Computed values

[r2SCAN+rVV10] AsOF (P21/c): electric field gradient Vzz at As = -29.4 ×10²¹ V/m², EFG asymmetry parameter η at the As site = 0.24, absolute value of eQV_zz/h at the arsenic nucleus = 221 MHz, frequency of the uppermost As NQR line = 112 MHz, electric field gradient Vzz at O = 11.8 ×10²¹ V/m², EFG asymmetry parameter η at the O site = 0.55
[r2SCAN+U] Ca2FeAl2Si3O12(OH) (P21/m): electric field gradient Vzz at Fe = -10.5 ×10²¹ V/m², EFG asymmetry parameter η at the Fe site = 0.38, electric field gradient Vzz at H = 3.68 ×10²¹ V/m², EFG asymmetry parameter η at the H site = 0.03, absolute value of eQV_zz/h at the hydrogen nucleus = 0.254 MHz, frequency of the uppermost H NQR line = 0.193 MHz
[r2SCAN+rVV10] Nb₂PdSe₆ (C2/m): electric field gradient Vzz at Nb = 4.46 ×10²¹ V/m², EFG asymmetry parameter η at the Nb site = 0.75, absolute value of eQV_zz/h at the niobium nucleus = 34.5 MHz, frequency of the uppermost Nb NQR line = 5.48 MHz
[r²SCAN] Y₂TiCo₂ (Immm): electric field gradient Vzz at Y = 5.55 ×10²¹ V/m², EFG asymmetry parameter η at the Y site = 0.85, electric field gradient Vzz at Ti = 3.26 ×10²¹ V/m², EFG asymmetry parameter η at the Ti site = 0.81, absolute value of eQV_zz/h at the titanium nucleus = 19.5 MHz, frequency of the uppermost Ti NQR line = 3.87 MHz
[r2SCAN+rVV10] BaYPdTe₃ (Cmcm): electric field gradient Vzz at Pd = -3.87 ×10²¹ V/m², EFG asymmetry parameter η at the Pd site = 0.09, absolute value of eQV_zz/h at the palladium nucleus = 61.8 MHz, frequency of the uppermost Pd NQR line = 18.5 MHz
[r²SCAN] MnNi₁₄Zn (Amm2): electric field gradient Vzz at Mn = 1.96 ×10²¹ V/m², EFG asymmetry parameter η at the Mn site = 0.24, absolute value of eQV_zz/h at the manganese nucleus = 15.6 MHz, frequency of the uppermost Mn NQR line = 4.64 MHz, electric field gradient Vzz at Zn = 0.47 ×10²¹ V/m², EFG asymmetry parameter η at the Zn site = 0.79
[r²SCAN] K2Ca4USi4O16 (P-1): electric field gradient Vzz at K = -1.96 ×10²¹ V/m², EFG asymmetry parameter η at the K site = 0.52, absolute value of eQV_zz/h at the potassium nucleus = 2.86 MHz, frequency of the uppermost K NQR line = 1.49 MHz, electric field gradient Vzz at U = 78.9 ×10²¹ V/m², EFG asymmetry parameter η at the U site = 0.76
[r²SCAN] Fe₂Rh₃Cu (P3̄m1): electric field gradient Vzz at Cu = 0.21 ×10²¹ V/m², EFG asymmetry parameter η at the Cu site = 0.00, absolute value of eQV_zz/h at the copper nucleus = 1.12 MHz, frequency of the uppermost Cu NQR line = 0.561 MHz
[r2SCAN+rVV10] Cs₂CaCd₂Se₄ (C2/m): electric field gradient Vzz at Cs = -4.25 ×10²¹ V/m², EFG asymmetry parameter η at the Cs site = 0.22, absolute value of eQV_zz/h at the cesium nucleus = 0.352 MHz, frequency of the uppermost Cs NQR line = 0.075 MHz, electric field gradient Vzz at Ca = 3.28 ×10²¹ V/m², EFG asymmetry parameter η at the Ca site = 0.22
[r²SCAN] Sc4Ni2AlGe4 (C2/m): electric field gradient Vzz at Ni = -0.95 ×10²¹ V/m², EFG asymmetry parameter η at the Ni site = 0.45, absolute value of eQV_zz/h at the nickel nucleus = 3.74 MHz, frequency of the uppermost Ni NQR line = 1.93 MHz, electric field gradient Vzz at Al = -0.68 ×10²¹ V/m², EFG asymmetry parameter η at the Al site = 0.72
[r²SCAN] AgZn₂MnS₄ (I4̄2m): electric field gradient Vzz at Mn = -2.74 ×10²¹ V/m², EFG asymmetry parameter η at the Mn site = 0.00, absolute value of eQV_zz/h at the manganese nucleus = 21.8 MHz, frequency of the uppermost Mn NQR line = 6.55 MHz, electric field gradient Vzz at S = -1.14 ×10²¹ V/m², EFG asymmetry parameter η at the S site = 0.20
[r²SCAN] ScMnCoGe₂ (I4̄m2): electric field gradient Vzz at Ge = 4.64 ×10²¹ V/m², EFG asymmetry parameter η at the Ge site = 0.68, absolute value of eQV_zz/h at the germanium nucleus = 22.0 MHz, frequency of the uppermost Ge NQR line = 3.53 MHz
[r²SCAN] Hf₂FeCo (P4/mmm): electric field gradient Vzz at Co = -0.74 ×10²¹ V/m², EFG asymmetry parameter η at the Co site = 0.00, absolute value of eQV_zz/h at the cobalt nucleus = 7.55 MHz, frequency of the uppermost Co NQR line = 1.62 MHz
[r2SCAN+rVV10] C₁₁H₆Li₂N₆O (Ima2): electric field gradient Vzz at O = -17.3 ×10²¹ V/m², EFG asymmetry parameter η at the O site = 0.10, absolute value of eQV_zz/h at the oxygen nucleus = 10.7 MHz, frequency of the uppermost O NQR line = 3.21 MHz
[r²SCAN] tetragonal terbium pyrogermanate: electric field gradient Vzz at Ge = -8.25 ×10²¹ V/m², EFG asymmetry parameter η at the Ge site = 0.53, absolute value of eQV_zz/h at the germanium nucleus = 39.1 MHz, frequency of the uppermost Ge NQR line = 6.37 MHz
[r²SCAN] ZrNi₄Al₃ (R3̄m): electric field gradient Vzz at Zr = -5.76 ×10²¹ V/m², EFG asymmetry parameter η at the Zr site = 0.00, absolute value of eQV_zz/h at the zirconium nucleus = 24.5 MHz, frequency of the uppermost Zr NQR line = 7.35 MHz